Calculated properties

Task: estimate the r²SCAN+rVV10 with HSE06 band edges result for cubic CoSi(110) on rhombohedral GeTe(11-20) (remark: this method failed a lab check: a barrier's change between two metals on one substrate).
Answer: Schottky barrier to the conduction band 0.891 eV